Calculated properties

At the r²SCAN+rVV10 level, CO$_2$ on OH/H-terminated Ge(100)-(2×1), one of each per dimer, with the OH groups all on one side of the dimer row (coverage 0.78 per nm², intact) shows a d$_{min}$(H···O) for O-H···O hydrogen bonds donated by the surface of 2.08 Å and a largest adsorption-induced change in C-O bond length of 0.006 Å. According to r²SCAN+rVV10, SiH2(NEt2)2 adsorbed on Si0.5Ge0.5(100), with OH on each dimer's Si and H on its Ge, on alternate sides of the row (coverage 0.41 per nm², intact) (remark: one random arrangement of the alloy) has a closest H···N hydrogen-bonding contact, surface O-H as donor of 1.75 Å, a largest adsorption-induced change in Si-N bond length of 0.034 Å, a largest adsorption-induced change in C-N bond length of 0.022 Å and a largest adsorption-induced change in Si-H bond length of 0.011 Å.